First-principles data

When AsIn (space group F-43m) ([111] tensile deformation with full transverse and shear relaxation) is calculated with r2SCAN meta-GGA, the d_min(In–As) at peak stress (neighbor pairs of the unstrained lattice) is 2.67 Å and the longest In-As distance at maximum stress among pairs that are neighbours in the undeformed lattice is 3.03 Å.